Computed values

| Compound | Case | Theory | Remark | Most negative segregation energy from an interstitial site in bulk MoSi2 (negative if segregation is favoured) [eV] |
|---|---|---|---|---|
| F in an interstitial site at the Ru(0001)/tetragonal MoSi2(110) coincidence interface | one solute atom per 1.24 nm², matched at 7:19 surface cells, rotated by 4.2°, Ru strained by 1.6% and 1.3% | RPBE | not checked against measurements; an idealized interface, with no sites tried inside the Ru | -2.12 |
| interstitial B at the coincidence interface of tetragonal MoSi2(110) with Ti-terminated TiN(111) | one solute atom per 0.71 nm², matched at 4:9 surface cells, rotated by 0.1°, TiN strained by 0.9% and 0.6% | RPBE | not checked against measurements; an idealized interface, with no sites tried inside the TiN | -1.48 |